DFT results

Calculations on the reaction SiHCl2* → SiHCl* + Cl* (decomposition of an adsorbed fragment; the group's Cl moves to a surface Ge atom that is three or more bonds from its site, and its Si atom bonds to a surface Ge atom that is two bonds from its site) at the two atoms of one dimer (Ge-SiHCl2 and Ge-H) on Ge-terminated Si(001)-(2×1), clean apart from the reaction site, with Ge as the top atomic layer (periodic surface cell, 2.36 nm²) with r²SCAN+rVV10 (remark: a state with two lone dangling bonds may have a lower, spin-polarized form) yield a length of the new Cl-Ge bond in the product of 2.19 Å and a length of the new Si-Ge bond in the product of 2.43 Å.